Crystal; Functional; Remark; Result
WSi₂N₄ monolayer supported on Cr(110); r2SCAN+rVV10 with HSE06 band edges; this method failed a lab check: a barrier's change between two contacts, against spectra; "electron barrier 0.448 eV; hole barrier 2.25 eV"
Au(111)/BeTe(111)A contact, coincidence cell 4; r2SCAN+rVV10 with HSE06 band edges; this method failed a lab check: a barrier's change between two metals on one substrate; "electron barrier 1.83 eV; hole barrier 0.558 eV"
Ti₈C₅(0001)/AlN(0001)B contact, coincidence cell 3; r2SCAN+rVV10 with HSE06 band edges; this method failed a lab check: a barrier's change between two metals on one substrate; "electron barrier 1.29 eV; hole barrier 4.35 eV"
MoTe₂ monolayer supported on Ga(010); r2SCAN+rVV10 with HSE06 band edges; this method failed a lab check: a barrier's change between two contacts, against spectra; "electron barrier 0.494 eV; hole barrier 0.882 eV"
hexagonal YSi₂(101̄1)/4H SiC(112̄0) contact; r2SCAN+rVV10 with HSE06 band edges; this method failed a lab check: a barrier's change between two metals on one substrate; "electron barrier 1.50 eV; hole barrier 1.65 eV"
PrB₆(111)/trigonal La₂O₃(0001) contact, coincidence cell 2; r2SCAN+rVV10 with HSE06 band edges; "this method failed a lab check: a barrier's change between two metals on one substrate; 4f levels left out"; "electron barrier 1.76 eV; hole barrier 3.51 eV"
K(110) in contact with LiF(110); r2SCAN+rVV10 with HSE06 band edges; -; electron barrier 3.78 eV
Ba₂Nb₅O₉(001)/cubic C(100) contact; r2SCAN+rVV10 with HSE06 band edges; this method failed a lab check: a barrier's change between two metals on one substrate; "electron barrier 4.25 eV; hole barrier 1.06 eV"
Ta₃Al₂C(100)/hexagonal CdS(112̄0) contact; r2SCAN+rVV10 with HSE06 band edges; this method failed a lab check: a barrier's change between two metals on one substrate; "electron barrier 0.416 eV; hole barrier 1.78 eV"
ZrSi₂ on top of In₂AsP(110); r2SCAN with HSE06 band edges; "this method failed a lab check: a barrier's change between two contacts on one III–V crystal; this method failed a lab check: a barrier's change between two nitrides or other such compounds on Si or Ge"; "electron barrier 0.189 eV; hole barrier 0.562 eV"
Re(0001) in contact with CaTiO₃(100); r2SCAN+rVV10 with HSE06 band edges; -; electron barrier 0.302 eV
Ag(111)/ferroelectric orthorhombic HfO₂(210) contact; r2SCAN+rVV10 with HSE06 band edges; this method failed a lab check: a barrier's change between two metals on one substrate; "electron barrier 2.45 eV; hole barrier 3.59 eV"
Ti(0001) in contact with YF₃(111); r2SCAN+rVV10 with HSE06 band edges; -; electron barrier 2.99 eV
Ni(001) in contact with Zr-terminated CaZrO₃(010); r2SCAN+rVV10 with HSE06 band edges; -; electron barrier 2.44 eV
Pm-3m NbIr3(100) on F-43m ZnTe(100); r2SCAN+rVV10 with HSE06 band edges; this method failed a lab check: a barrier's change between two metals on one substrate; "electron barrier 1.72 eV; hole barrier 0.309 eV"
TiN(100)/Sr₂Nb₂O₇(010) contact; r2SCAN+rVV10 with HSE06 band edges; this method failed a lab check: a barrier's change between two metals on one substrate; "electron barrier -0.0563 eV; hole barrier 4.11 eV"